Sc6PdIn5 in Cmmm / DFT-r2SCAN / net moment 0.0 μB per atom